Simulation summary

With binary-encounter-Bethe (BEB) theory on Hartree-Fock orbitals with an ωB97M-V threshold, we obtain for gaseous BCl2(NMe3) (name: dichloro(trimethylamine)boron) (remark: not checked against measurements) a peak electron-impact TICS of 18.6 Å² and an incident electron energy at maximum ionization cross section of 72 eV.
With r²SCAN + T-matrix and Boltzmann transport, we obtain for La_Si in β-silicon carbide (-1 charge state, 1 × 10²⁰ defects per cm³, excluding phonon scattering by free carriers) (remark: this method missed its lab check on dopants that give free carriers; may not be converged in the phonon mesh) a lattice thermal conductivity at 300 K with defect scattering from the mass difference only of 197 W/(m K).
Calculations on the reaction TiCl4(gas) + 3 SiH2Cl2(gas) ⟶ TiSi(solid) + 2 SiCl2(gas) + 6 HCl(gas) with rev-vdW-DF2 (remark: this method missed its lab check, putting depositions too far uphill) yield a ΔE_el for the reaction of 7.42 eV, a ΔG at 200 °C with each gas at 1 bar of 4.69 eV, a ΔG at 300 °C with each gas at 1 bar of 4.16 eV and a ΔG at 400 °C with each gas at 1 bar of 3.63 eV.
Calculations on CH4 adsorbed on the hydroxylated monoclinic ZrO2 (-111) surface (4.5 bridging OH/nm²) (molecular adsorbate, areal density 0.75 nm⁻²) with r²SCAN+rVV10 (remark: not checked against measurements) yield a binding energy to the surface (negative if bound) of -0.28 eV.
Calculations on the reaction N-AlMeCl* + NH3 → N-AlCl(NH2)* + CH4 (co-reactant's ligand exchange; following N-H* + AlMe2Cl → N-AlMeCl* + CH4; the grafted Al is bonded to one N and one NH2 of the surface) on AlN(10-10) surface terminated by one NH2 per top-layer Al and one H per top-layer N (A = 0.93 nm² per surface cell) with transition-state theory on HSE06-D3(BJ)//r²SCAN+rVV10 (remark: r2SCAN+rVV10 missed its lab check on barriers) yield a log10 k (s⁻¹) for barrier crossing from the adsorbed state, 300 °C of -0.4 and a log10 k (s⁻¹) for barrier crossing from the adsorbed state, 400 °C of 1.6.
Calculations on loss of one Br atom from adsorbed SiBrN(CH3)2 to the surface, forming SiN(CH3)2* and Br*, on Si-terminated TiSi2 (C54) (111) with RPBE//rev-vdW-DF2 yield a forward barrier E_a,fwd, referenced to the adsorbed reactant of 0.30 eV.
Calculations on a Ga atom (bonded to 4 O; 2.85 Å from the defect) at interstitial H (charge -1; as H on metal; nearest metals Ga at 1.6 Å, Zn at 1.8 Å, Ga at 2.9 Å, In at 3.0 Å and Ga at 3.2 Å) in am-InGaZnO4 with r2SCAN (remark: not checked against measurements; a learned potential made the glass; usually not the lowest form at this charge; without the cell's charged background, about 0.2 eV higher per unit of positive charge; with the core hole its sign may differ) yield a Ga 1s binding energy shift in the initial-state approximation, relative to the Ga mean in the pristine film of -0.46 eV and an initial-state ΔBE(Ga 1s) vs. the same atom without the defect of -0.01 eV.
With rev-vdW-DF2, we obtain for the reaction AlCl2I* → AlClI* + Cl* on Al/Ni-terminated NiAl(110) a length of the breaking Al-Cl bond in the transition state of 3.35 Å, an absolute value of the transition-state imaginary frequency, frozen slab of 69 cm-1, a q_Bader(ads) at the TS of -0.30 e and a ZPE correction to E_a,fwd of -0.01 eV.
Calculations on H elimination from adsorbed cyclo[CH2CH2CH2CH2CH2] to adsorbed cyclo[CH2CH2CH2CH2CH] plus adsorbed H on the Si-terminated CoSi2(111) surface with r²SCAN+rVV10//rev-vdW-DF2 (remark: the same calculation in rev-vdW-DF2 missed its lab check) yield a forward barrier E_a,fwd, referenced to the adsorbed reactant of 0.92 eV and an apparent activation barrier, referenced to the gas-phase reactant of 0.51 eV.
Calculations on an extra Al atom in amorphous Al2SiO5 (charge +3, Fermi level at mid-gap, mean over cells' lowest sites) with PBEsol on r²SCAN geometries (remark: not checked against measurements; a learned potential made the glass) yield a solution energy relative to bulk Al of -1.11 eV and a solution energy relative to an isolated Al atom of -4.92 eV.
Calculations on the copper-containing Σ = 3 (111)[1-10] symmetrical tilt (coherent twin) boundary in face-centred cubic Ir (on Ir sites, solute coverage 1.3 atoms/nm²) with PBEsol with spin–orbit coupling + Landauer transport (remark: the same calculation in r2SCAN missed its lab check on pure metals' clean boundaries; may not be converged) yield a change in specific resistance relative to the clean grain boundary of 0.096 fΩ m², a specific resistance (resistance × area) of 0.234 fΩ m², an average electron reflection coefficient of 29.8 % and a Landauer conductance per unit area of 1.273 ×10¹⁵ S/m².
Calculations on Cr_C in cubic diamond (carbon) (charge q = 0, 2S = 2) with PBEsol (partly with r²SCAN force constants) + T-matrix and Boltzmann transport (remark: the same calculation in r2SCAN missed its lab check; leaves out scattering by the defect's spin or reorientation; from a small supercell, whose images affect the defect strongly) yield a defect density threshold for 10% suppression of κ_ph at T = 300 K of 1.5e+18 cm⁻³ and a defect density threshold for 50% suppression of κ_ph at T = 300 K of 2.2e+19 cm⁻³.
Calculations on the gas-phase reaction SnH3(OiPr) → SnH4 + Me2CO with transition-state theory on ωB97M(2)//PBE0-D3(BJ) (remark: not checked against measurements) yield a log10 of the high-pressure-limit rate constant in s⁻¹ at 200 °C of -10.7, a log10 of the high-pressure-limit rate constant in s⁻¹ at 300 °C of -6.6 and a log10 of the high-pressure-limit rate constant in s⁻¹ at 400 °C of -3.6.
With r2SCAN, we obtain for Sn_La in hexagonal lanthanum oxide in P-3m1 (minimum-energy configuration at every charge state) (remark: not checked against measurements) a (+1/-1) CTL above the VBM of 2.24 eV, a shift per unit pressure of the (+1/-1) defect level measured from the valence band edge, E_T − E_V of 10 meV/GPa and a pressure coefficient of the energy separation from the (+1/-1) level up to the CBM of -8 meV/GPa.
With r²SCAN + Boltzmann transport with a constant mean free path, we obtain for BaZn2Sn2 in P4/nmm (cell and coordinates from the r²SCAN meta-GGA) (remark: this method missed its lab check; may not be converged; so anisotropic that a polycrystal's value can lie far from the mean) a n_H(295 K) from the magnitude of the mean Hall coefficient of 0.900 ×10²² cm⁻³ and a ratio of Hall mobility to mean free path (in nm) at 295 K of 2.91 cm2/V·s.
Calculations on C bound to the Sc vacancy in scandium trialuminide in Pm-3m (C coordinated by 4 Al and 1 Sc) with PBEsol on rescaled r²SCAN geometries (remark: not checked against measurements; a site further from the vacancy may bind it more) yield an interstitial C–vacancy binding energy without zero-point correction (positive = attractive) of -0.20 eV and a trapping energy of interstitial carbon at the vacancy (positive if trapping is favourable, including r2SCAN zero-point energy) of -0.19 eV.